CF2 adsorbed on Si(111), with one H on each top Si atom, coverage 0.87 per nm², reacted: CHF2 (with H from the surface, on Si) by ωB97M-V//r²SCAN+rVV10 (remark: not checked against measurements; other products may be lower) -> adsorption energy of the reacted state relative to the gas-phase molecule (negative if exothermic) -2.57 eV
SOCl2 adsorbed on the clean Co(0001) surface, coverage 1.19 per nm², reacted: split into S (on Co), O (on Co) and 2 × Cl (on Co), 1 S-O and 2 S-Cl bonds opened by r²SCAN+rVV10 (remark: this method missed its lab check) -> adsorption energy of the reacted state relative to the gas-phase molecule (negative if exothermic) -7.91 eV
SiMe3Cl adsorbed on bare monoclinic HfO2(-111), coverage 0.76 per nm², reacted: split into SiC3H9 (on O) and Cl (on Hf), 1 Si-Cl bond opened by RPBE-D3//r²SCAN+rVV10 (remark: not checked against measurements; other products may be lower) -> adsorption energy of the reacted state relative to the gas-phase molecule (negative if exothermic) -1.99 eV
HF on the unpassivated, Ti-terminated (111) surface of TiN, coverage 1.08 per nm², reacted: split into F (on Ti) and H (on Ti), 1 F-H bond opened by RPBE (remark: the same calculation in r2SCAN+rVV10 missed its lab check; the slab's magnetism is unchecked; other products may be lower) -> adsorption energy of the reacted state relative to the gas-phase molecule (negative if exothermic) -3.41 eV
CO2 adsorbed on dehydrated a-SiO2 with strained, exposed Si sites and a free OH density of 1.4 nm⁻², coverage 0.69 per nm², reacted: 1 of its O on 1 Si, its C on 1 O, inserted into a surface bond, and in the surface 1 Si-O bond opened and 1 Si-O bond formed by rev-vdW-DF2//r²SCAN+rVV10 (remark: the same calculation in r2SCAN+rVV10 missed its lab check; one small patch, and a learned potential made the glass; the surface is metastable, as it has a lower form; other products may be lower) -> adsorption energy of the reacted state relative to the gas-phase molecule (negative if exothermic) -0.71 eV
NEt3 adsorbed on hydroxylated anatase TiO2(001), with 4.7 terminal OH per nm², coverage 0.78 per nm², reacted: C6H16N (with H from the surface, unbound) by RPBE-D3//r²SCAN+rVV10 (remark: not checked against measurements; the real surface's reconstruction is left out; other products may be lower) -> adsorption energy of the reacted state relative to the gas-phase molecule (negative if exothermic) -1.46 eV
acetylacetone (enol) adsorbed on β-Si3N4(0001) with 6.0 NH2 and 6.0 NH per nm², coverage 0.67 per nm², reacted: split into C5H7O2 (unbound) and H (on N), 1 O-H bond opened by RPBE-D3//r²SCAN+rVV10 (remark: not checked against measurements; other products may be lower) -> adsorption energy of the reacted state relative to the gas-phase molecule (negative if exothermic) -0.62 eV
SiMe3(NHSiMe3) adsorbed on bare AlN(10-10), coverage 0.59 per nm², reacted: split into Si2C5H16N (on Al and N) and CH3 (on Al), 1 Si-C bond opened by r²SCAN+rVV10 (remark: not checked against measurements; other products may be lower) -> adsorption energy of the reacted state relative to the gas-phase molecule (negative if exothermic) -3.66 eV
Si2Cl6 on clean InP(110), coverage 0.68 per nm², reacted: split into Si2Cl5 (on P) and Cl (on In), 1 Si-Cl bond opened by RPBE-D3//r²SCAN+rVV10 (remark: the same calculation in r2SCAN+rVV10 missed its lab check; other products may be lower) -> adsorption energy of the reacted state relative to the gas-phase molecule (negative if exothermic) -1.44 eV
CF adsorbed on Si0.5Ge0.5(100)-(2×1), with one H on each dimer atom, coverage 0.82 per nm², reacted: CHF (with H from the surface, on Ge and Si) by ωB97M-V//r²SCAN+rVV10 (remark: not checked against measurements; one random arrangement of the alloy) -> adsorption energy of the reacted state relative to the gas-phase molecule (negative if exothermic) -3.67 eV
acetic acid adsorbed on bare β-Ga2O3(010), coverage 0.73 per nm², reacted: split into C2H3O2 (on Ga) and H (on O), 1 O-H bond opened by ωB97M-V//r²SCAN+rVV10 (remark: the surface is metastable, as it has a lower form; other products may be lower) -> adsorption energy of the reacted state relative to the gas-phase molecule (negative if exothermic) -3.43 eV
adsorption system of HCl on hydroxylated Y2O3(111) (bixbyite), 3.1 bridging OH nm^-2, coverage 0.52 per nm², reacted: split into Cl (on Y) and H (on O), 1 Cl-H bond opened by r²SCAN+rVV10 (remark: not checked against measurements; other products may be lower) -> adsorption energy of the reacted state relative to the gas-phase molecule (negative if exothermic) -2.88 eV
InCl3 adsorbed on bare Ge(100), with buckled dimers (p(2×2)), coverage 0.78 per nm², reacted: split into In (unbound) and 3 × Cl (on Ge), 3 In-Cl bonds opened by ωB97M-V//r²SCAN+rVV10 (remark: the same calculation in r2SCAN+rVV10 missed its lab check; counts from the monomer, though the vapour can be largely dimers; other products may be lower) -> adsorption energy of the reacted state relative to the gas-phase molecule (negative if exothermic) -3.26 eV
ZnEt2 adsorbed on bare Cu2O(111), coverage 0.81 per nm², reacted: split into ZnC2H5 (on Cu and O) and C2H5O (with O from the surface, unbound), 1 Zn-C bond opened by HSE06-D3//r²SCAN+rVV10 (remark: not checked against measurements; other products may be lower) -> adsorption energy of the reacted state relative to the gas-phase molecule (negative if exothermic) -2.71 eV
NH2 on H-precovered Ru(0001) at one monolayer, H in fcc hollows, coverage 0.99 per nm², reacted: NH3 (with H from the surface, on Ru) by rev-vdW-DF2 (remark: not checked against measurements; other products may be lower) -> adsorption energy of the reacted state relative to the gas-phase molecule (negative if exothermic) -2.78 eV
Sn(NMe2)4 adsorbed on W(110), with half a layer of O in threefold hollows (2×1), coverage 0.88 per nm², reacted: split into SnC6H18N3 (on W) and C2H6N (on W), 1 Sn-N bond opened by vdW-DF2 (remark: not checked against measurements; other products may be lower) -> adsorption energy of the reacted state relative to the gas-phase molecule (negative if exothermic) -2.07 eV